1. Ag2AlBS4 (I-4, No. 82), -0.75% (001) biaxial strain: DFT-PBEsol volume 18.0 Å³/atom
2. SrNbP2O8 (C2/m, No. 12): optB86b-vdW (remark: doubtful: a missing or small moment may come from starting with too little spin, or none) density of states within about 0.4 eV of the Fermi level 0.468 states/eV per atom
3. Zr4GaSi (I422, No. 97): DFT-PBEsol density of states within about 0.2 eV of the Fermi level 0.753 states/eV per atom, shear modulus (Hill average) 78.01 GPa, Young's modulus (Hill average) 193.5 GPa, elastic constant C11 197.8 GPa, elastic constant C12 84.31 GPa, elastic constant C13 82.30 GPa
4. Pb2MgI6 (P-31m, No. 162): PET-OMAD-S+D3(BJ) (machine-learned potential) (remark: without LO-TO splitting) highest zone-center phonon 200 cm-1
5. In2Ga2PSb3 (P3m1, No. 156): PET-MAD-S 1.6 (machine-learned potential) (remark: without LO-TO splitting) highest zone-center phonon 328 cm-1
6. GaAl2P2N (Imm2, No. 44): evGW0@r²SCAN theoretical smallest direct gap 1.903 eV
7. NaSe (sodium diselenide) (Cmce, No. 64): MN12-SX theoretical band gap 2.05 eV
8. Hf2AlSi2 (Immm): PET-MAD-S 1.6 (machine-learned potential) shear modulus (Hill average) 87.75 GPa, Young's modulus (Hill average) 216.2 GPa, Poisson's ratio (Hill average) 0.232, longitudinal speed of sound in a polycrystal 5.326 km/s, transverse speed of sound in a polycrystal 3.146 km/s, elastic Debye temperature 407.7 K
9. MgIn2Hf3Ir6 (Immm): PET-OMat-S (machine-learned potential) formation energy -0.71 eV/atom
10. Ta2Si3C5 (P3m1, No. 156): OFR2 density of states within about 0.2 eV of the Fermi level 0.302 states/eV per atom
11. ZrSi4C5 (I-4, No. 82), lattice parameters set to TiSi4C5 values: GFN1-xTB (tight binding) lowest optical phonon at the zone centre (negative if imaginary) 167.1 cm⁻¹
12. Th3N4 (R-3m): DFT-PBEsol formation energy -1.69 eV/atom [expt.: formation enthalpy -1290 kJ/mol (298 K)]
13. TaPd6Al (P4/mmm, No. 123): TM volume 14.7 Å³/atom
14. anticotunnite lithia: PET-OMat-S (machine-learned potential) energy relative to the Fm-3m structure 90.19 meV/atom
15. Sc4As3S (Cmmm, No. 65), lattice parameters set to Sc4As3Se values: MS-B86bl density of states within about 0.2 eV of the Fermi level 0.242 states/eV per atom
16. FeCo4Mn (P6/mmm, No. 191), -1.2% strain applied along the [0001] axis: DFT (LDA) (remark: doubtful) theoretical band gap 0.00 eV